Calculated properties

In2AlAs3 in I-4m2 | AFQMC on cohesion (against r2SCAN+rVV10) | AFQMC correction to E_coh -0.11 eV/atom
Se2S in C2 | AFQMC on cohesion (against r2SCAN+rVV10) | AFQMC correction to E_coh -0.09 eV/atom